First-principles data

Crystal; Symmetry; System; Functional; Remark; Result
TiTa2NbAl12; Pmmm; neutral Ta-on-Al antisite (site 6 of 6), 32-atom cell; DFT-PBE; doubtful: the average over energy may be far from the value at the Fermi level itself, and can even change the other way; density of states within about 0.4 eV of the Fermi level 0.294 states/eV per atom
Y2BNBr2; -; C_N center in a sheet, 1-in-4 replacement; vdW-DF-cx; -; density of states within about 0.4 eV of the Fermi level 0.266 states/eV per atom
Ni6GeSi; P4/mmm; neutral Ge vacancy, 32-atom cell; DFT-PBEsol; doubtful; "density of states within about 0.4 eV of the Fermi level 0.764 states/eV per atom; spin polarisation near the Fermi level -16.18 %"
Ni3PdGeSi3; Pm; -; DFT-PBEsol; -; "density of states within about 0.4 eV of the Fermi level 0.293 states/eV per atom; energy of mixing from Ni4GeSi3 and Pd4GeSi3 in the Pm structure 19.43 meV/atom"
TaNb3N4; P-6m2; V_N^{0} center (next to 6 Nb), cell size N_atoms = 32; DFT-PBE; -; density of states within about 0.4 eV of the Fermi level 0.336 states/eV per atom
TaNbAl6; Cmmm; Zr_Nb center, 1-in-4 doping, with -0.75% equibiaxial strain parallel to (010), a {001} plane of the underlying tetragonal lattice; DFT-PBE; -; density of states within about 0.4 eV of the Fermi level 0.193 states/eV per atom
NiSi2; R-3m; under -2% of biaxial strain in the (111) plane; DFT-PBEsol; -; density of states within about 0.4 eV of the Fermi level 0.299 states/eV per atom
A15 Mo3Ga; -; -; WC; -; density of states within about 0.4 eV of the Fermi level 0.445 states/eV per atom
CuCr4FeS8; F-43m; P substituting for S (next to 3 Cr and 1 Cu), 12.5% P; DFT (LDA); not the ground state; "density of states within about 0.4 eV of the Fermi level 0.626 states/eV per atom; spin polarisation near the Fermi level -12.39 %; net spin moment of the cell 13.14 μB; largest spin moment on one atom 2.888 μB"
GeFe2O4; I4_1/amd; In_Ge center, 1-in-4 replacement; MS2; -; "density of states within about 0.4 eV of the Fermi level 0.276 states/eV per atom; spin polarisation near the Fermi level -97.74 %; net spin moment of the cell 33.02 μB; largest spin moment on one atom 3.698 μB"
W2Ti2C3Si; P-3m1; -; DFT-PBE; -; density of states within about 0.4 eV of the Fermi level 0.400 states/eV per atom
Pt4GeSi; C2/m; -; DFT-r2SCAN; -; density of states within about 0.4 eV of the Fermi level 0.250 states/eV per atom